DFT results

We ran LDA on β-lithium aluminide (5 GPa) and found that its computed band gap Eg is 0.00 eV. Experiment gives LiAl (NaTl type, Fd-3m) at ambient pressure a band gap of 0 eV (metallic, no gap).
When willemite-II silicon nitride (I-43d) (uniaxial strain ε = -1.2% along [111]) is calculated with GFN1-xTB (tight binding), the CBM effective mass is 0.76 m0. Experiment gives Si3N4 (amorphous) an electron mass of 0.5 m_e (film, approximate value).
When In6SbAs5 (P3m1) (uniaxial strain ε = -3% along [0001]) is calculated with PBE+D3(BJ), the cell volume per atom is 29.4 A^3/atom.
We ran SevenNet-0 (machine-learned potential) on Hf3V2N5 (R-3m) and found that its compression modulus is 257 GPa.